Q: What does DFT (r2SCAN) give for a substitutional fluorine impurity at the oxygen site (site 6 of 8) in orthorhombic Ti2HfGeO8 [#25] (on 1 of 32 sublattice sites)?
A: The computed largest energy gap near the Fermi level is 2.697 eV and the computed highest occupied to lowest unoccupied eigenvalue gap is 0.000 eV.

Q: What does DFT (LDA) give for cubic Ti-Mo-Cu compound Ti2MoCu (110) [#225] (8.7 Å thin film)?
A: The work function Φ is 4.6 eV.

Task: estimate the DFT-PBEsol result for rhombohedral vanadium molybdenum fluoride (VMoF6) [#148].
Answer: net magnetic moment μ 0.6 μ_B/atom

Q: What does r2SCAN+SOC give for a substitutional tungsten impurity at the aluminum site in A15 triniobium aluminide (on 1 of 8 sublattice sites)?
A: The substitution energy is 0.3 eV.

Task: estimate the DFT-PBEsol result for a substitutional copper impurity at the platinum site in tetragonal zirconium platinum silicide (Zr2PtSi2) [#127] (on 1 of 6 sublattice sites).
Answer: electronic density of states near the Fermi level (within about 0.4 eV) 0.440 states/eV per atom

Task: estimate the optPBE-vdW result for a substitutional lutetium impurity at the tin site in scrutinyite-type tin dioxide (on 1 of 8 sublattice sites) (remark: doubtful: it includes the strain energy of another functional's geometry).
Answer: substitution energy -3.1 eV

Task: estimate the DFT (r2SCAN) result for tetragonal Ti-Ru-Ni-Al compound Ti2RuNi2Al5 (110) [#123] (8.2 Å thin film).
Answer: surface energy γ 1.9 J/m2

Q: What does hybrid DFT (HSE06) give for orthorhombic magnesium beryllium nickel oxide (Mg5BeNiO8) [#71]?
A: The formation enthalpy is -2.3 eV per atom.

Task: estimate the hybrid DFT (HSE06) result for the (110) surface of tetragonal potassium gold carbide (KAuC2) [#123] (12.0 Å thin film).
Answer: surface energy γ 0.1 J/m2

Task: estimate the hybrid DFT (HSE06) result for a neutral silver monovacancy (12-fold site) in monoclinic Sc-Ag-Zn compound ScAg8Zn4 [#12] (supercell of 26 atoms).
Answer: electronic density of states near the Fermi level (within about 0.4 eV) 0.356 states/eV per atom

Q: What does hybrid DFT (HSE06) give for a (11-20)-oriented film of nickel trifluoride (roughly 10 Å in thickness, outermost F sites occupied by Br) (remark: doubtful)?
A: The E_vac − E_CBM is 6.5 eV.

Task: estimate the DFT-PBEsol result for the neutral nitrogen interstitial in tetragonal Ti-Ag-Al compound TiAgAl2 [#119] (supercell of 36 atoms).
Answer: electronic density of states near the Fermi level (within about 0.4 eV) 0.740 states/eV per atom

Task: estimate the PBEsol+D3(BJ) result for trigonal Al5GaAs4Sb2 [#156].
Answer: computed highest occupied to lowest unoccupied eigenvalue gap 0.000 eV

Q: What does DFT-PBEsol give for a (11-20)-oriented film of barium silver silicide (BaAgSi) (thickness t ≈ 11 Å (ordered-cell indices), Cu substitution at the outermost Ag sites)?
A: The work function Φ is 3.1 eV.

Task: estimate the hybrid DFT (HSE06) result for hexagonal Y-Ni-Cu compound Y2Ni3Cu (10-10) [#194] (4.4 Å thin film).
Answer: computed band gap Eg 0.0 eV

Task: estimate the BEEF-vdW result for orthorhombic Ru2Ba2AsP [#74] (remark: doubtful: it includes the strain energy of another functional's geometry).
Answer: formation enthalpy -0.7 eV per atom

Task: estimate the DFT-PBEsol result for Ti substituting for Sn in fluorite-type PtSn2 [Fm-3m] (1 in 16) (remark: doubtful).
Answer: substitution energy -0.7 eV

Task: estimate the DFT (r2SCAN) result for tetragonal Sr-Ag compound SrAg4 (100) [#139] (4.3 Å thin film).
Answer: computed band gap Eg 0.0 eV

Q: What does hybrid DFT (HSE06) give for a (100) film of K2NaNbSe4 (about 12 Å thick (on the ordered crystal's own axes), with S for the outermost Se)?
A: The computed smallest valence-to-conduction band gap at the same k-point is 2.619 eV.

Task: estimate the hybrid DFT (HSE06) result for a 2D sheet of monoclinic MnGeCl4 [#12] (2-layer slab).
Answer: largest local spin magnetic moment μ_spin 4.613 μB

Q: What does hybrid DFT (HSE06) give for the (11-20) surface of AlNbC2 [R-3m] (6.2 Å film) (remark: doubtful: it includes the strain energy of another functional's geometry)?
A: The surface energy γ is 2.7 J/m2.

Task: estimate the DFT (r2SCAN) result for a neutral native phosphorus interstitial in orthorhombic Ga3BP4 [#38] (supercell of 32 atoms).
Answer: maximum host-atom displacement 1.067 Å

Q: What does DFT (r2SCAN) give for monoclinic Cd3BPO7 [#8]?
A: The effective mass of electrons is 0.41 m0.

Q: What does AM05 give for the (110) surface of Ni4ZnAl3 [P4/mmm] (4.0 Å film) (remark: doubtful: it includes the strain energy of another functional's geometry)?
A: The surface energy γ is 2.2 J/m2.

Task: estimate the DFT (r2SCAN) result for a neutral Mg interstitial in Mg2ZnO3 [Ama2] (24-atom cell).
Answer: maximum host-atom displacement 3.063 Å

Q: What does DFT-PBEsol give for the (001) surface of monoclinic chromium rhodium telluride (CrRh2Te4) [#12] (11.8 Å thin film)?
A: The surface energy γ is 1.1 J/m2.

Task: estimate the hybrid DFT (HSE06) result for a neutral cobalt-on-aluminum antisite defect (next to 6 Al, 4 Ni and 4 Ru) in orthorhombic Ru-Co-Ni-Al compound Ru3CoNi2Al6 [#38] (24-site supercell, all Δμ = 0 relative to the elemental phases) (remark: doubtful: it includes the strain energy of another functional's geometry).
Answer: E_f 1.5 eV

Q: What does DFT (r2SCAN) give for a neutral In vacancy in In2Ga3As5 [Cm] (30-atom cell, from the pure elements)?
A: The E_f is 3.6 eV.

Q: What does HSE12s give for the (100) surface of SrNi2Si [Pmmn] (7.9 Å film)?
A: The work function Φ is 3.2 eV.

Q: What does HSE06+D3(BJ) give for Ge substituting for Ga (site 1 of 8) in Ga8TeSe5S2 [Pm] (1 in 32) (remark: doubtful: it includes the strain energy of another functional's geometry)?
A: The substitution energy is 2.2 eV.

Q: What does PET-OMat-S (machine-learned potential) give for orthorhombic tungsten digermanide [#62]?
A: The cell volume per atom is 16 A^3/atom.

Task: estimate the SOGGA result for tetragonal Ti4CO (110) [#109] (7.4 Å thin film).
Answer: work function Φ 3.2 eV